Calculated properties

| Crystal | System | Functional | Remark | Result |
|---|---|---|---|---|
| gas-phase ligand exchange NbCp(CO)4 + AlH3 → NbH(CO)4 + AlH2Cp | - | PBE0-D3(BJ)//ωB97X-D3(BJ) | not checked against measurements | relative enthalpy ΔH of the singlet TS in step 1 of 2 at 298 K (separated reactants as zero) 49.9 kJ/mol |
| gas-phase abstraction Ir(acac)(CO)2 + O → Ir(CH3C(O)CHC(CH2)O)(CO)2 + OH | acac: acetylacetonate | ωB97M-V//ωB97X-D3(BJ) | this method missed its lab check on activation energies | enthalpy of the transition state at 298 K relative to the separated reactants for step 2 of 2 on the triplet pathway 20.6 kJ/mol |
| metathesis reaction HfCl$_{4}$ + SiF$_{4}$ → HfCl$_{3}$F + SiClF$_{3}$ in the gas phase | - | PW6B95-D3(BJ)//ωB97X-D3(BJ) | not checked against measurements; part of the path wasn't followed, so the barrier may be higher | Δ‡H at 298 K referenced to the separated reactants (singlet reaction path) 61.4 kJ/mol |
| the gas-phase ligand exchange WO2Cl2 + BBr3 → WO2BrCl + BBr2Cl | - | r2SCAN-D4//ωB97X-D3(BJ) | not checked against measurements | relative enthalpy ΔH of the singlet TS in step 2 of 2 at 298 K (separated reactants as zero) 25.2 kJ/mol |
| gas-phase reaction Al(CH3CH(CH3)O)(CH3)2 + Si(OH)3(Si(OH)3) → Al(CH3CH(CH3)O)(Si(OH)3)(CH3) + Si(OH)3(CH3) | second reactant: a molecular model of an oxygen vacancy, which is an Si-Si bond; surface modeled: silica | ωB97M-V//ωB97X-D3(BJ) | not checked against measurements; another of the model's groups binds in the highest saddle, which may lie too low; a lower saddle may exist | relative enthalpy ΔH of the singlet TS in step 2 of 2 at 298 K (separated reactants as zero) -34.9 kJ/mol |
| O-atom transfer RhCl(PF3)2(g) + N2O(g) → RhOCl(PF3)2(g) + N2(g) | - | PW6B95-D3(BJ)//ωB97X-D3(BJ) | the same calculation in ωB97M-V missed its lab check on activation energies; a lower saddle may exist; part of the path wasn't followed, so the barrier may be higher; a far lower saddle may exist | TS enthalpy at 298 K relative to the separated reactants, triplet path 164.2 kJ/mol |
| the gas-phase protolysis MoO(NH2)2Cl2 + NH3 → MoO(NH2)3Cl + HCl | - | PBE0-D3(BJ)//ωB97X-D3(BJ) | the same calculation in ωB97M-V missed its lab check on activation energies; a lower saddle may exist | relative enthalpy ΔH of the singlet TS in step 2 of 2 at 298 K (separated reactants as zero) 24.6 kJ/mol |
| the gas-phase ligand exchange Pt(acac)2 + BCl3 → Pt(acac)Cl + BCl2OC(CH3)(CHC(CH3)(O)) | acac: acetylacetonate | PBE0-D3(BJ)//ωB97X-D3(BJ) | not checked against measurements | relative enthalpy ΔH of the singlet TS in step 1 of 2 at 298 K (separated reactants as zero) 30.4 kJ/mol |
| oxidative addition reaction Mo(CO)5 + HBr → MoHBr(CO)5 in the gas phase | - | ωB97M-V//ωB97X-D3(BJ) | this method missed its lab check on activation energies; part of the path wasn't followed, so the barrier may be higher | relative enthalpy ΔH of the singlet TS in step 2 of 2 at 298 K (separated reactants as zero) -40.6 kJ/mol |
| the gas-phase protolysis PtF6 + CH3CH2OH → Pt(CH3CH2O)F5 + HF | - | PW6B95-D3(BJ)//ωB97X-D3(BJ) | the same calculation in ωB97M-V missed its lab check on activation energies; strong spin-orbit coupling is left out | enthalpy of the transition state at 298 K relative to the separated reactants for step 1 of 2 on the triplet pathway -57.8 kJ/mol |
| Rh(hfac)(CO) + HCl → RhH(hfac)Cl(CO) (gas phase, oxidative addition) | hfac: hexafluoroacetylacetonate | PW6B95-D3(BJ)//ωB97X-D3(BJ) | the same calculation in ωB97M-V missed its lab check on activation energies | relative enthalpy ΔH of the singlet TS in step 1 of 2 at 298 K (separated reactants as zero) -69.5 kJ/mol |
| the gas-phase ligand exchange HfF4 + SiCl4 → HfClF3 + SiCl3F | - | r2SCAN-D4//ωB97X-D3(BJ) | not checked against measurements; part of the path wasn't followed, so the barrier may be higher | Δ‡H at 298 K referenced to the separated reactants (singlet reaction path) 41.8 kJ/mol |
| the gas-phase ligand exchange NbBr5 + BCl3 → NbBr4Cl + BBrCl2 | - | ωB97M-V//ωB97X-D3(BJ) | not checked against measurements | relative enthalpy ΔH of the singlet TS in step 1 of 2 at 298 K (separated reactants as zero) 4.4 kJ/mol |